First-principles data

[r2SCAN+SOC] W2Mo4C5Si [P3m1], Sb substituting for Si, 1 in 4: electronic DOS in a window of about ±0.4 eV centered on the Fermi energy = 0.349 states/eV per atom
[GGA-PBEsol] Mg4Au2Sn intermetallic [R-3m, no. 166], (0001) slab, 7.7 Å film: work function = 3.31 eV
[LDA] calcium titanium fluoride (CaTiF6) [Fm-3m, no. 225], (001) slab, 16.5 Å film: ionization potential = 9.52 eV
[r²SCAN] V2HfTa2C5 [R3m], Si substituting for C (next to 3 Hf and 3 Ta), 1 in 20: substitution energy E_sub = 4.50 eV
[SevenNet-0 (machine-learned potential)] BaCaPb2Sn4O12 [P4/mmm, no. 123] (remark: doubtful: the cell and its end members may not have kept one structure): mixing enthalpy with respect to P4/mmm BaPbSn2O6 and P4/mmm CaPbSn2O6 = 3.478 meV atom⁻¹
[GGA-PBEsol] palladium zinc oxide (Pd3ZnO6) [Cmmm, no. 65], neutral v_{Pd} center (4-fold site), 40-atom cell, from the pure elements: E_form = 3.50 eV
[SevenNet-0+D3(BJ) (machine-learned potential)] cesium scandium mercury fluoride (CsScHgF6) [P312, no. 149]: C44 = 10.38 GPa, VRH Poisson's ratio = 0.344
[r²SCAN] W2Nb2VCr3C6 [Pm, no. 6]: atomic volume = 10.4 Å3/atom
[r2SCAN+SOC] BaPt2In [P63/mmc] (remark: doubtful): electronic DOS in a window of about ±0.2 eV centered on the Fermi energy = 0.405 states/eV per atom
[DD-PBE0] LaO2 [Immm], Zr substituting for La, 1 in 10: computed widest DOS gap near the Fermi level EF = 3.052 eV, computed gap between the highest occupied and lowest unoccupied levels = 3.052 eV, net magnetic moment of the simulation cell (spin only) = 1 μB, max. atomic spin moment ms = 0.394 μB
[PET-OMat-S (machine-learned potential)] ZrNb5Mo10 intermetallic [Imma, no. 74], middle pair: pair interaction energy E_int (negative values indicate attraction) = -0.009 eV
[r2SCAN+D3(BJ)-ATM] MgVO3 [Cmcm], Se substituting for Mg, 1 in 8 (remark: doubtful: it includes the strain energy of another functional's geometry): substitution energy E_sub = 6.50 eV